DFT results

[r2SCAN+rVV10] Ag3F7Ti (R3m, #160), uniaxially strained by +1% along [11-20]: calculated smallest direct gap = 1.973 eV
[DFT-LDA] Al2As3In2P (Amm2, #38): calculated smallest direct gap = 0.855 eV
[HSE06 hybrid DFT] SrSnWO6 (P312): calculated smallest direct gap = 4.212 eV
[DFT (PBEsol)] scandium oxide (P63/mmc, #194): calculated smallest direct gap = 3.152 eV [measured: Sc2O3 (bixbyite, Ia-3): band gap 6.3 eV]